Task: estimate the GGA-PBEsol result for Ca₆SbP₅ (P31m, no. 157).
Answer: average volume per atom 24.7 Å^3/atom

Task: estimate the r2SCAN meta-GGA result for the (101̄0) facet of Ba₂Ag₃In₆ (P6̄2m, no. 189) (d_slab = 7.4 Å).
Answer: specific surface energy 0.67 J m⁻²

Task: estimate the N12-SX result for a (010) slab of HCdOF (≈11-Å-thick layer with the outermost F substituted by Br, indices in the ordered crystal's lattice basis).
Answer: theoretical smallest direct gap 2.657 eV

Q: What does MACE-MPA-0 (machine-learned potential) give for La₃YSb₃Bi (Immm, no. 71)?
A: The G_Hill is 29.73 GPa, the isotropic Young's modulus in the Voigt–Reuss–Hill (VRH) scheme is 74.26 GPa, the maximum phonon frequency at Γ (simulation cell) is 136.9 cm-1, the mixing energy relative to La₄Sb₃Bi and Y₄Sb₃Bi in the I4/mmm structure is 12.12 meV atom⁻¹, the Poisson's ratio from the Hill-averaged bulk and shear moduli is 0.249 and the polycrystalline P-wave velocity is 3.697 km s⁻¹.

Task: estimate the HSE06 hybrid DFT result for a neutral oxygen vacancy defect (site 1 of 10) in Ta₃NbO₁₀ (P1, no. 1) (28-atom host supercell).
Answer: theoretical widest band gap in the vicinity of the Fermi level 2.431 eV and theoretical energy gap between occupied and unoccupied states 1.861 eV

Task: estimate the HSE12s result for the (100) facet of LaRhSn₂ (Cmcm, no. 63) (d_slab = 4.5 Å).
Answer: theoretical band-gap energy 0.00 eV

Task: estimate the r2SCAN meta-GGA result for LaNbMnGe₂ (I4̄m2, no. 119) (remark: doubtful: it includes the strain energy of another functional's geometry).
Answer: E_f -0.58 eV/atom

Q: What does GGA-PBEsol give for platinum on the iridium site (6-fold site) in La₃Ir₇Pd₂ (C2/m, no. 12) (1/21 substitution)?
A: The near-Fermi-level density of states (DOS, window half-width ≈ 0.4 eV) is 0.778 states/eV per atom.